r²SCAN predicts that ScBe3AlC3 in No. 160 has a magnetization M of 0.00 μB per atom.
r²SCAN predicts that Sr3O(O2)3 in No. 193 has a magnetization M of 0.20 μB per atom.
r²SCAN gives Zr3Ti2Mn3 in No. 183 (remark: the magnetic order is undecided) a magnetization M of 0.11 μB per atom.
r²SCAN predicts that Mg5Ta3N8 in No. 166 has a magnetization M of 0.00 μB per atom.
r²SCAN predicts that BiOsO4 in P-1 has a magnetization M of 0.00 μB per atom.
r²SCAN gives Mn3Ni24Ge5 in No. 166 (remark: the magnetic order is undecided) a magnetization M of 0.60 μB per atom.
r2SCANh predicts that SrMn2As2 in No. 139 has a magnetization M of 0.00 μB per atom.
r²SCAN gives TiCo5Bi in No. 143 (remark: the magnetic order is undecided) a magnetization M of 1.06 μB per atom.
r2SCAN+rVV10 gives cattierite (cobalt disulphide) a magnetization M of 0.33 μB per atom. When it is measured, the saturation moment per atom is 0.31 μB.
r2SCAN+rVV10 predicts that BiCu2InTe4 in No. 166 has a magnetization M of 0.00 μB per atom.
r²SCAN predicts that Bi6IrO12 in No. 148 (remark: the magnetic order is undecided) has a magnetization M of 0.00 μB per atom.
HSEsol gives Cs2CuInCl6 in I4/mmm a magnetization M of 0.00 μB per atom.
HSE06 predicts that BaLaNbVO6 in R-3 has a magnetization M of 0.00 μB per atom.
r2SCAN+rVV10 predicts that BiAuSc2O6 in No. 73 has a magnetization M of 0.00 μB per atom.
r²SCAN gives W2CuSn in No. 216 a magnetization M of 0.00 μB per atom.
r2SCAN+U+rVV10 gives MnFe2O4 (manganous ferrite) in No. 166 a magnetization M of 0.00 μB per atom. Experimentally, MnFe2O4 (spinel, Fd-3m) has a saturation moment per atom of 0.714 μB.
r2SCAN+rVV10 gives AgHgGa3Sb4 in P-43m a magnetization M of 0.00 μB per atom.
r2SCAN+rVV10 predicts that InSbSe3 in No. 12 has a magnetization M of 0.00 μB per atom.
r²SCAN predicts that B1 lead monoselenide has a magnetization M of 0.00 μB per atom.
r²SCAN gives WMo2N in No. 12 a magnetization M of 0.00 μB per atom.
r²SCAN predicts that Co15Ni2Pd in P-31m has a magnetization M of 1.70 μB per atom.
r2SCAN+rVV10 predicts that LaAlSiS5 in No. 61 has a magnetization M of 0.00 μB per atom.
r²SCAN predicts that Mn4AlSnGe in No. 1 (remark: the magnetic order is undecided) has a magnetization M of 1.73 μB per atom.
r²SCAN predicts that HfNbS in No. 129 has a magnetization M of 0.00 μB per atom.